First-principles data

Task: estimate the PBE0-D3(BJ) result for the gas-phase reaction CH3CH(CH3)CH2CH(CH3)CH3 → CH3CH(CH3)CH2CHCH3 + CH3 (remark: not checked against measurements).
Answer: reaction enthalpy at 298 K 350.8 kJ/mol and reaction entropy at 298 K and 1 bar 192 J/(mol K)